DFT results

PBEsol predicts that the (010) facet of NaCNS (No. 62) (10.0 Å thick film) has an ionisation energy of 5.76 eV.